Task: estimate the GGA-PBEsol result for LiRhAl2 in Fm-3m.
Answer: density of states N(E) averaged over approximately EF ± 0.4 eV 0.372 states/eV per atom

Q: What does PET-OMat-S (machine-learned potential) give for La1 Pr1 Si4 Zn6 in P6/mmm?
A: The heat of formation is -0.17 eV per atom.

Task: estimate the vdW-DF-cx result for the (001) surface of CoGa2 in P4/mmm (17.1 Å film).
Answer: computed band gap 0.00 eV

Q: What does GGA-PBEsol give for Al2 As1 In6 Sb7 in Cm?
A: The heat of formation is -0.10 eV per atom.

Task: estimate the HSEsol result for Ca1 Mg1 S2 in R3̄m.
Answer: computed band gap 3.77 eV

Q: What does GGA-PBEsol give for spinel cadmium aluminate in Fd3̄m?
A: The atomic volume is 10.6 Å³/atom.

Task: estimate the GGA-PBEsol result for a neutral niobium vacancy (V_Nb) (site 2 of 3) in Nb1 P2 Ta1 in Cm (36-atom supercell, referenced to the pure elements).
Answer: formation enthalpy 4.72 eV

Q: What does GGA-PBE give for a neutral O interstitial in Zr3PtS8 in R-3m (24-atom cell, from the pure elements)?
A: The formation enthalpy is 2.44 eV.

Q: What does PBE+D4 give for a two-dimensional crystal of Bi1 Sb1 Te3 in P2/m (1-layer)?
A: The IP is 4.35 eV.

Task: estimate the GGA-PBE result for L12 Ni₃Pd.
Answer: density of states N(E) averaged over approximately EF ± 0.4 eV 1.534 states/eV per atom, spin polarization around the Fermi energy -66.18 % and maximum atom-resolved spin moment 0.725 Bohr magnetons

Q: What does PW91 give for a neutral cadmium vacancy (V_Cd) (site 5 of 6) in Cd3 S2 Se1 in Cm (periodic cell with 36 atoms) (remark: doubtful)?
A: The total magnetization of the cell is 0.316 Bohr magnetons and the maximum atom-resolved spin moment is 0.061 Bohr magnetons.

Q: What does PBE+D3(BJ) give for Sb substituting for W in WMoSe4 in P-3m1 (1 in 6)?
A: The computed electronic gap between occupied and empty levels is 0.000 eV.

Task: estimate the MACE-MPA-0+D3(BJ) (machine-learned potential) result for a molybdenum atom occupying a tungsten lattice site (Mo_W) (site 3 of 4) in S1 Se7 W4 in P3m1 (site fraction 1/12).
Answer: substitutional energy -0.25 eV

Task: estimate the GGA-PBE result for Ge3 Ni2 Pd1 Ta1 Ti2 in Amm2.
Answer: atomic volume 14.8 Å³/atom

Q: What does LDA give for a neutral manganese-on-nickel antisite (Mn_Ni) in Mn1 Ni1 O6 Ti2 in R3 (periodic cell with 40 atoms)?
A: The total magnetization of the cell is 9 Bohr magnetons and the maximum atom-resolved spin moment is 4.144 Bohr magnetons.

Q: What does GGA-PBEsol give for the (010) face of Ga1 N3 Sc2 in Immm (8.9 Å slab)?
A: The IP is 4.08 eV.

Task: estimate the HSE06@PBE result for the (112̄0) face of Na2 Nb1 O6 Ta1 in R3̄ (11.1 Å slab).
Answer: IP 7.61 eV

Q: What does r²SCAN give for the (110) surface of Al in Fm-3m (8.5 Å film) (remark: doubtful: it includes the strain energy of another functional's geometry)?
A: The surface energy γ is 1.14 J/m2.
In the lab, Al (Fm-3m) shows a mean surface energy of 1.1 J/m² (300 K, approximate).

Q: What does GGA-PBE give for a silicon atom occupying a phosphorus lattice site (Si_P) in zinc-blende gallium phosphide (site fraction 1/16)?
A: The unit cell dimension a is 5.512 Å, the avg. dopant–NN distance (4 neighbors) is 2.388 Å and the change in cell volume per atom is 0.506 %.

Q: What does GGA-PBE give for Ag3 Au1 Na4 Se2 Te2 in Fmm2 (remark: doubtful: it includes the strain energy of another functional's geometry)?
A: The enthalpy of mixing ΔH_mix from the P4mm end members Na₂Ag₂TeSe and Na₂Au₂TeSe is -6.226 meV atom⁻¹.

Q: What does GGA-PBEsol give for an antimony atom occupying a silicon lattice site (Sb_Si) in Ge2 Si1 Sn3 in P3m1 (site fraction 1/4) (remark: doubtful: it includes the strain energy of another functional's geometry)?
A: The substitutional energy is 0.20 eV.

Q: What does PBE0@PBE give for a slab model of the (101̄0) surface of cadmium telluride (CdTe) (≈12 Å thick, Te → S substitution at the outermost Te sites)?
A: The electron affinity (EA) is 4.08 eV.

Task: estimate the revPBE result for the (112̄0) face of delta-tungsten mononitride (5.7 Å slab).
Answer: work function φ 4.13 eV
Experiment gives WN (phase not stated) a work function of 5 eV.

Task: estimate the MACE-MPA-0 (machine-learned potential) result for InGa3P4 in Cm.
Answer: heat of formation -0.36 eV per atom

Q: What does r²SCAN give for a slab model of the (101) surface of Al2 Cu1 (≈8 Å thick, Cu → Rh substitution at the outermost Cu sites)?
A: The work function φ is 4.73 eV.

Q: What does GGA-PBE give for the (100) face of Ge1 Ni2 Si1 in Pmn2₁ (10.2 Å slab)?
A: The mean nearest-neighbour distance is 2.301 Å, the vertical distance between the film's topmost and bottommost nuclei is 8.634 Å and the minimum nearest-neighbour distance is 2.241 Å.

Task: estimate the GGA-PBEsol result for C3 Hf2 Ti1 in P3̄m1.
Answer: heat of formation -0.93 eV per atom

Q: What does HSE give for the (001) face of monoclinic hafnium oxide in P2₁/c (7.9 Å slab) (remark: doubtful: a label or description may not fit the structure that was computed)?
A: The electron affinity (EA) is 2.43 eV.
Experiment gives HfO2 (phase not stated) an electron affinity of 2.7 eV.

Task: estimate the AM05 result for hafnium titanate (HfTiO₄) in I4₁/a (remark: doubtful: it includes the strain energy of another functional's geometry).
Answer: enthalpy of mixing ΔH_mix from the P42/nmc end members HfO₂ and TiO₂ -62.05 meV atom⁻¹

Task: estimate the optB86b-vdW result for a (001) film of CuZr2 (about 11 Å thick, with Ti for the outermost Zr).
Answer: density of states N(E) averaged over approximately EF ± 0.2 eV 1.035 states/eV per atom, spin polarization around the Fermi energy 10.94 % and maximum atom-resolved spin moment 1.048 Bohr magnetons

Task: estimate the r²SCAN result for a two-dimensional crystal of 1T-PtSSe (4-layer stack) (remark: doubtful).
Answer: work function φ 5.71 eV

Q: What does r²SCAN give for an indium atom occupying a molybdenum lattice site (In_Mo) in Mo1 S1 Te3 W1 in P3m1 (site fraction 1/4)?
A: The maximum atom-resolved spin moment is 0.103 Bohr magnetons.